First-principles data

monoclinic NbSe2 [C2/m] was studied in r2SCAN+rVV10, where its heat of formation equals -0.97 eV/atom.
orthorhombic BaMg2O3 [Cmc21] was studied in HSE06, where its minimum vertical separation between the two lowest conduction bands near the CBM (HSE06, up to 5 eV) equals 0.47 eV.